Simulation summary

Formula	Space group	Case	Theory	Remark	Log10 of the solubility in Cl atoms per host atom (100 °C)	Log10 of the solubility in Cl atoms per host atom (400 °C)	Log10 of the solubility in Cl atoms per host atom (800 °C)
TiC	Fm-3m	interstitial Cl, Cl takes a site of C and pushes that atom out, under 1 bar each of HCl and H2, if no compound forms	PBEsol on rescaled r2SCAN geometries	not checked against measurements; the lowest interstitial has a host atom off its site, which may take a high barrier to reach	-62.1	-36.3	-24.3
Ta$_{2}$AlC	P6$_{3}$/mmc	interstitial chlorine (Cl$_\text{i}$), under 1 bar of Cl2, if no compound forms	DFT (r2SCAN)	not checked against measurements	-34.7	-21.6	-15.4